DFT results

[r2SCAN] orthorhombic NaAlGeO4 in Pmc2_1, No. 26: theoretical minimum direct band gap = 4.25 eV
[r2SCAN+U] trigonal U2O3 (uranium sesquioxide) in P-3m1, No. 164: theoretical minimum direct band gap = 0.35 eV
[HSE06] CuPt-ordered GaAs0.5P0.5: theoretical minimum direct band gap = 1.86 eV [measured: GaAs0.5P0.5 (alloy, F-43m): smallest direct gap 2.04 eV (polycrystal, 1e+17 carriers per cm³, 300 K, electroreflectance)]
[HSE06] tetragonal Cs2CuAuI6 in I4/mmm, No. 139: theoretical minimum direct band gap = 1.10 eV